Calculated properties

Au$_{2}$Pt (Immm)
functional: DFT-HSE06
density of states within about 0.2 eV of the Fermi level: 0.283 states/eV per atom
mean Fermi velocity: 10.78 10⁵ m/s

AuInSn (P2/m)
functional: DFT-PBEsol
formation energy: -0.11 eV/atom

CdAu₂Ce (No. 225)
functional: DFT-PBEsol
remark: doubtful
largest spin moment on one atom: 0.345 μB

GaAl2BAs4 (P3m1)
functional: DFT-PBEsol
volume: 20.5 Å³/atom

GeBi2Te4 (R-3m), +1.5% uniaxial strain along [1-100]
functional: DFT-HSE06
calculated smallest direct gap: 0.978 eV
experiment: unstrained GeBi2Te4 (R-3m): band gap = 0.2 eV (0 K)

ZrAuCuSn (Pmmm)
functional: SCAN
density of states within about 0.2 eV of the Fermi level: 0.413 states/eV per atom
mean Fermi velocity: 5.717 10⁵ m/s

NbAu (Cmme)
functional: HISS
density of states within about 0.2 eV of the Fermi level: 0.562 states/eV per atom
mean Fermi velocity: 5.628 10⁵ m/s

B$_{2}$CO (I-42d), under 10 GPa
functional: DFT-r2SCAN
volume: 6.2 Å³/atom